Simulation summary

Ni2SeS (R3m), 1 + 1 superlattice by DFT (r2SCAN) => ρ 6.465 g/cm^3, ⟨d_NN⟩ 2.282 angstrom, lattice constant a 9.732 angstrom, c-axis lattice parameter 6.437 angstrom, average distance between S and its 5 nearest neighbours 2.299 angstrom, average distance between Se and its 5 nearest neighbours 2.396 angstrom
MnFeNi2 (I4/mmm) by DFT (PBE) => ρ 8.032 g/cm^3, ⟨d_NN⟩ 2.529 angstrom, lattice constant a 3.696 angstrom, c-axis lattice parameter 6.907 angstrom, average distance between Ni and its 8 nearest neighbours 2.529 angstrom
ordered Ta0.5Nb0.5C (P321) by DFT (PBEsol) => ρ 10.39 g/cm^3, ⟨d_NN⟩ 2.154 angstrom, lattice constant a 5.244 angstrom, c-axis lattice parameter 5.995 angstrom, average distance between C and its 5 nearest neighbours 2.175 angstrom
PdRuCo8 (P2/m), 1/1 SL by DFT (PBEsol) => ρ 10.04 g/cm^3, ⟨d_NN⟩ 2.434 angstrom, lattice constant a 6.157 angstrom, unit-cell edge length b 2.530 angstrom, c-axis lattice parameter 7.466 angstrom, conventional-cell β 105.2 degrees
HfSn3Se8 (Cm) by PBE+D3(BJ) => ρ 6.347 g/cm^3, ⟨d_NN⟩ 2.706 angstrom, lattice constant a 24.96 angstrom, unit-cell edge length b 3.798 angstrom, c-axis lattice parameter 6.659 angstrom, conventional-cell β 104.8 degrees
hcp Ti by DFT (PBEsol) => ρ 4.778 g/cm^3, ⟨d_NN⟩ 2.838 angstrom, lattice constant a 2.893 angstrom, c-axis lattice parameter 4.589 angstrom, average distance between Ti and its 12 nearest neighbours 2.866 angstrom [experimental value: density = 4.54 g/cm³ (hexagonal), a = 2.95, c = 4.68 Å (hcp, 298 K)]
Ga2SbAs (Pmn21), 4 + 4 superlattice by DFT (PBE) => ρ 5.190 g/cm^3, ⟨d_NN⟩ 2.558 angstrom, lattice constant a 4.242 angstrom, unit-cell edge length b 17.01 angstrom, c-axis lattice parameter 5.964 angstrom, average distance between Sb and its 4 nearest neighbours 2.658 angstrom
TiWO4 (P-421m), 2 + 2 superlattice by DFT (PBE) => ρ 7.337 g/cm^3, ⟨d_NN⟩ 1.981 angstrom, lattice constant a 4.801 angstrom, c-axis lattice parameter 5.807 angstrom, average distance between Ti and its 6 nearest neighbours 2.036 angstrom, average distance between W and its 6 nearest neighbours 1.988 angstrom